Calculated properties

rev-vdW-DF2//r2SCAN+rVV10 run on AlN(10-10) passivated with NH2 on Al and H on N, one on each top-layer atom, reaction N-AlMe(OiPr)* + H → N-AlMe(OCMe2)* + H2 (hydrogen abstraction by a radical; following N-H* + AlMe2(OiPr) → N-AlMe(OiPr)* + CH4; the grafted Al is bonded to one N and one NH2 of the surface), A = 0.93 nm² per surface cell (remark: not checked against measurements) finished: reaction energy from separated reactants to separated products = -0.70 eV, E(adsorbed products) − E(separated reactants), before desorption = -0.77 eV, product desorption energy = 0.07 eV
HSE06 hybrid DFT run on V_O in a-In-Ga-Zn-O (In:Ga:Zn = 10:1:1), average over 3 sites with 2 In + 1 Zn around the O site, EF at the CBM, relative to ½O2 (remark: a learned potential made the glass; not checked against measurements) finished: formation energy in charge state +2 = 1.97 eV